Simulation summary

## HfCaN2 [P4/nmm, no. 129]
LDA results
harmonic mean of the directional hole effective masses: 0.594 m₀

## PbGaKS4 [I-4, no. 82], lattice parameters set to KGaSnS4 values
vdW-DF-cx results
harmonic mean of the directional hole effective masses: 1.446 m₀